First-principles data

Zn₂Hg₂MgTe₅ (C222₁, no. 20) by HSE06 -> calculated lowest direct bandgap 1.160 eV
MgGeAl₂In₂O₈ (Cm, no. 8) by r2SCAN -> effective mass of electrons 1.17 m_0
A15 Ti3Ir (Pm-3n), +2% uniaxial strain along [001], other dimensions held by PBEsol -> mean density of states in a window of roughly ±0.2 eV centred on E_F 1.358 states/eV per atom, ΔE vs. the undeformed cell 3.775 meV/atom, uniaxial normal stress (compression negative) 3.915 GPa
PbCd4S5 (Imm2) by mBJ -> calculated band gap E_g 2.60 eV